DFT results

HfO2 (hafnium(IV) oxide) [Pca21, no. 29], Ti(Hf)–N(O), charge 0, spin 1/2, on the O site with 3 Hf at a mean 2.10 Å, about C1 symmetry, nucleus: O with 3 Hf at 2.02 to 2.16 Å, 2.69 Å from the atom with the most spin | r2SCAN on HSE06 geometries (remark: this charge is never the stable one; the electron may be partly the host's own) | electric quadrupole interaction constant eQV_zz/h of O-17: 1.68 MHz | atomic spin population (Voronoi partitioning): 0.040 electrons